Calculated properties

pristine Ir(111) surface, reaction GeH4 → GeH3* + H* (dissociative adsorption), 1.02 nm² supercell
functional: r²SCAN+rVV10
remark: other bonds change too
zero-point correction to the reaction energy (from the separated reactants to the product): -0.07 eV

Si(111) with a full layer of H, one on each top Si atom, etch step (*Si)GeH3 → *SiH + GeH2(g) (GeH2 leaving), 1.15 nm² supercell
functional: r²SCAN+rVV10
zero-point correction to the reaction energy (to the separated products): -0.13 eV